First-principles data

| formula | space group | functional | result |
|---|---|---|---|
| hexagonal MgTa₂N₃ | P6₃/mcm | r2SCAN | elastic stiffness constant C11 600 GPa; elastic stiffness constant C12 158 GPa; elastic stiffness constant C13 136 GPa; elastic stiffness constant C33 598 GPa; elastic stiffness constant C44 212 GPa |
| MgZnSe2 | R3m | r²SCAN+rVV10 | elastic stiffness constant C11 93.3 GPa; elastic stiffness constant C12 42.4 GPa; elastic stiffness constant C13 36.9 GPa; elastic stiffness constant C33 103 GPa; elastic stiffness constant C44 17.7 GPa; elastic stiffness constant C14 -8.1 GPa |
| Hg2CdO2(SeO4) | P-1 | r2SCAN | elastic stiffness constant C11 169 GPa; elastic stiffness constant C12 70.5 GPa; elastic stiffness constant C13 41.2 GPa; elastic stiffness constant C22 97.0 GPa; elastic stiffness constant C23 36.2 GPa; elastic stiffness constant C33 69.2 GPa |
| monoclinic Pt₅B₂ | C2/c | r2SCAN | elastic stiffness constant C46 -3.6 GPa |
| monoclinic InGeF₇ | P2₁ | r2SCAN | elastic stiffness constant C11 88.5 GPa; elastic stiffness constant C12 38.5 GPa; elastic stiffness constant C13 28.0 GPa; elastic stiffness constant C22 102 GPa; elastic stiffness constant C23 27.5 GPa; elastic stiffness constant C33 119 GPa |
| α-LiUO2(AsO4) | P-1 | r2SCAN | elastic stiffness constant C11 78.0 GPa; elastic stiffness constant C12 30.3 GPa; elastic stiffness constant C13 48.1 GPa; elastic stiffness constant C22 69.2 GPa; elastic stiffness constant C23 44.9 GPa; elastic stiffness constant C33 94.0 GPa |
| hexagonal Ba₂Eu₃Si₇ | P6̄2m | r2SCAN | elastic stiffness constant C11 99.8 GPa; elastic stiffness constant C12 33.0 GPa; elastic stiffness constant C13 29.4 GPa; elastic stiffness constant C33 99.9 GPa; elastic stiffness constant C44 33.7 GPa |
| LaCuZn4 | P-6m2 | r2SCAN | elastic stiffness constant C11 131 GPa; elastic stiffness constant C12 67.3 GPa; elastic stiffness constant C13 55.3 GPa; elastic stiffness constant C33 166 GPa; elastic stiffness constant C44 51.4 GPa |
| monoclinic Ba₃ScAl₂O₈ | C2/m | r2SCAN | elastic stiffness constant C44 49.2 GPa; elastic stiffness constant C55 39.2 GPa; elastic stiffness constant C66 74.7 GPa; elastic stiffness constant C15 1.0 GPa; elastic stiffness constant C25 -8.2 GPa; elastic stiffness constant C35 -17.8 GPa |
| orthorhombic Sc₂CrIrO₈ | Cmmm | r2SCAN | elastic stiffness constant C11 474 GPa; elastic stiffness constant C12 32.3 GPa; elastic stiffness constant C13 177 GPa; elastic stiffness constant C22 342 GPa; elastic stiffness constant C23 124 GPa; elastic stiffness constant C33 429 GPa |
| Sr2Rh3O8 | C2/m | r2SCAN | elastic stiffness constant C11 166 GPa; elastic stiffness constant C12 74.2 GPa; elastic stiffness constant C13 93.1 GPa; elastic stiffness constant C22 221 GPa; elastic stiffness constant C23 114 GPa; elastic stiffness constant C33 217 GPa |
| orthorhombic RhPtGa | Pnma | r2SCAN | elastic stiffness constant C11 284 GPa; elastic stiffness constant C12 171 GPa; elastic stiffness constant C13 161 GPa; elastic stiffness constant C22 321 GPa; elastic stiffness constant C23 197 GPa; elastic stiffness constant C33 331 GPa |
| Pt6B | C2/c | r2SCAN | elastic stiffness constant C46 4.3 GPa |
| hexagonal VWCo₆ | P6̄m2 | r2SCAN | elastic stiffness constant C11 472 GPa; elastic stiffness constant C12 183 GPa; elastic stiffness constant C13 129 GPa; elastic stiffness constant C33 498 GPa; elastic stiffness constant C44 121 GPa |
| orthorhombic Sc₆AgGa₅ | Cmmm | r2SCAN | elastic stiffness constant C44 70.6 GPa; elastic stiffness constant C55 72.5 GPa; elastic stiffness constant C66 13.2 GPa |
| monoclinic Mg₂AuGa | P2₁/m | r2SCAN | elastic stiffness constant C46 6.5 GPa |